| Formula | Space group | Method | Result |
|---|---|---|---|
| ordered Sr0.25Ca0.75Pt2 | R3m | r2SCAN | interband ε2 (3 eV) 11; interband ε2 (5 eV) 5.4 |
| SrLa2O4 | Cmcm | r2SCAN | bulk modulus 100 GPa |